Calculated properties

## a free-standing (010) film of 5 cation layers cut from non-polar orthorhombic (Pbcn) ZrO2, indexed on a 5.0 × 5.6 × 5.2 Å cell, bare
r²SCAN+rVV10 results
remark: not checked against measurements; the Pbcn crystal isn't quite a minimum; it may have no barrier to the lower form; only metastable
mean cation q$_{Bader}$ (cation layer 1 from the higher-E$_{vac}$ face): 2.56 e
mean cation q$_{Bader}$ (cation layer 2 from the higher-E$_{vac}$ face): 2.69 e
mean cation q$_{Bader}$ (cation layer 3 from the higher-E$_{vac}$ face): 2.69 e
mean cation q$_{Bader}$ (cation layer 4 from the higher-E$_{vac}$ face): 2.69 e
mean cation q$_{Bader}$ (cation layer 5 from the higher-E$_{vac}$ face): 2.56 e

## antipolar o-Hf$_{0.5}$Zr$_{0.5}$O$_{2}$ (010) film (Pbca, freestanding, 6 cation layers thick), hkl relative to a 10.0 Å × 5.2 Å × 5.1 Å cell, alternating Hf and Zr cation planes, each surface covered with 2 H$_{2}$O per 51 Å² cell
r²SCAN+rVV10 results
remark: not checked against measurements; sensitive to the arrangement of H
mean cation q$_{Bader}$ (cation layer 1 from the higher-E$_{vac}$ face): 2.66 e
mean cation q$_{Bader}$ (cation layer 2 from the higher-E$_{vac}$ face): 2.67 e
mean cation q$_{Bader}$ (cation layer 3 from the higher-E$_{vac}$ face): 2.67 e
mean cation q$_{Bader}$ (cation layer 4 from the higher-E$_{vac}$ face): 2.67 e
mean cation q$_{Bader}$ (cation layer 5 from the higher-E$_{vac}$ face): 2.67 e
mean cation q$_{Bader}$ (cation layer 6 from the higher-E$_{vac}$ face): 2.66 e

## freestanding (10$\bar{1}$0)-oriented film of wurtzite AlN (P63mc, 6 cation layers thick), 2×1 in-plane cell, uptake of 2 H$_{2}$O per face per 31 Å²
r²SCAN+rVV10 results
remark: not checked against measurements
average net cation charge from Bader analysis in cation layer 1 from the surface, mean of both surfaces: 2.44 e
average net cation charge from Bader analysis in cation layer 2 from the surface, mean of both surfaces: 2.42 e
average net cation charge from Bader analysis in cation layer 3 from the surface, mean of both surfaces: 2.42 e

## substrate-free HfO$_{2}$ film with a thickness of 8 cation layers, cut parallel to the (101) plane of the polar Pca21 crystal, polar c axis, coverage of 3 NH$_{3}$ per 36 Å² on each face
r²SCAN+rVV10 results
remark: not checked against measurements; it may have no barrier to the lower form; only metastable
cation Bader charge averaged over cation layer 1 (layer 1 at the positive polar face): 2.61 e
cation Bader charge averaged over cation layer 2 (layer 1 at the positive polar face): 2.66 e
cation Bader charge averaged over cation layer 3 (layer 1 at the positive polar face): 2.66 e
cation Bader charge averaged over cation layer 4 (layer 1 at the positive polar face): 2.66 e
cation Bader charge averaged over cation layer 5 (layer 1 at the positive polar face): 2.66 e
cation Bader charge averaged over cation layer 6 (layer 1 at the positive polar face): 2.66 e

## suspended 6-cation-layer-thick TiO$_{2}$ membrane cut parallel to the (112) plane of anatase (I41/amd), pristine surfaces, 2D lattice optimized, areas of the initial as-cut cell
r²SCAN+rVV10 results
remark: not checked against measurements
average net cation charge from Bader analysis in cation layer 1 from the surface, mean of both surfaces: 2.25 e
average net cation charge from Bader analysis in cation layer 2 from the surface, mean of both surfaces: 2.35 e
average net cation charge from Bader analysis in cation layer 3 from the surface, mean of both surfaces: 2.35 e

## free-standing (100) film of 5 cation layers cut from body-centred tetragonal (P42/mnm) ZnO, pristine surface, indexed using lattice parameters 5.5, 5.5 and 3.3 Å
r²SCAN+rVV10 results
remark: not checked against measurements
average net cation charge from Bader analysis in cation layer 1 from the surface, mean of both surfaces: 1.25 e
average net cation charge from Bader analysis in cation layer 2 from the surface, mean of both surfaces: 1.26 e
average net cation charge from Bader analysis in cation layer 3 from the surface, mean of both surfaces: 1.27 e

## β-Ga$_{2}$O$_{3}$ film (C2/m phase, (010) orientation, free-standing, 10 cation layers), indices for (a, b, c) = (12.2, 3.0, 5.8) Å, 2 NH$_{3}$(ads) per 69 Å² on each side
r²SCAN+rVV10 results
remark: not checked against measurements
average net cation charge from Bader analysis in cation layer 1 from the surface, mean of both surfaces: 1.86 e
average net cation charge from Bader analysis in cation layer 2 from the surface, mean of both surfaces: 1.93 e
average net cation charge from Bader analysis in cation layer 3 from the surface, mean of both surfaces: 1.95 e
average net cation charge from Bader analysis in cation layer 4 from the surface, mean of both surfaces: 1.96 e
average net cation charge from Bader analysis in cation layer 5 from the surface, mean of both surfaces: 1.96 e